## GeSiCSn in No. 160, (11-20) face, 7.5 Å thick layer
GGA-PBEsol results
electron affinity: 4.4 eV